Simulation summary

## Ba3RuO7 (space group P4/mbm), (101) surface, ending in O over BaRuO
r2SCAN results
work function: 4.9 eV